Simulation summary

| compound | symmetry | system | theory | remark | result |
|---|---|---|---|---|---|
| TlAgZn2Se4 | #121 | (102) surface plane | r²SCAN | - | ionization potential 5.73 eV |
| Rh2TiSn | #225 | - | r²SCAN | the magnetic order is undecided | net spin moment 0.25 Bohr magnetons per atom |
| Zr8Ge8Sb2AsTe5 | #25 | (001) surface plane | RPBE | - | RPBE ΔE_ads(*H) 0.66 eV; OH adsorption energy (RPBE) 0.83 eV; RPBE adsorption energy difference ΔE_H − ΔE_OH -0.17 eV |
| Ni16Ag3Sn3As7 | #160 | - | r²SCAN | - | shear modulus 21 GPa; elastic modulus (E) 60 GPa |